Formula & Case & Method & Remark & Result \\
\hline
Cl-covered Si(110) & reaction GeH4(g) + Cl* → GeH3* + HCl(g) (exchange with a surface group; the two bonds swap partners) at a surface Si atom, 1.25 nm² cell & ωB97M-V//r²SCAN+rVV10 & not checked against measurements; includes the strain of a crowded layer & adsorption energy of the reactant before it reacts (negative values mean binding) -0.20 eV; net reaction energy including product desorption, from separated reactants to separated products 0.48 eV; reaction energy to the adsorbed product state, referenced to the separated reactants, before desorption 2.78 eV \\
hydroxylated α-cristobalite SiO2(101) with 4.9 single silanols per nm² & reaction O-HfCl3* + tBuOH → O-HfCl2(OtBu)* + HCl (co-reactant's ligand exchange; following O-H* + HfCl4 → O-HfCl3* + HCl; the grafted Hf is bonded to one O and one OH of the surface), lateral cell area of 1.63 nm² & rev-vdW-DF2//r²SCAN+rVV10 & not checked against measurements & adsorption energy of the reactant before it reacts (negative values mean binding) -1.04 eV; net reaction energy including product desorption, from separated reactants to separated products 0.04 eV; energy of the separated products relative to the separated reactants, at the best site found -0.15 eV; reaction energy to the adsorbed product state, referenced to the separated reactants, before desorption -0.36 eV; desorption energy of the gas-phase product 0.40 eV \\